First-principles data

## CsLaTe₂ (space group R3̄m, #166), neutral Te monovacancy, supercell of 28 atoms
r2SCAN+D3(BJ)-ATM results
remark: doubtful: the moment doesn't fit the electron count, so bands are partly filled on this k-mesh
net spin moment of the cell: 1.009 μB
largest spin moment on one atom: 0.066 μB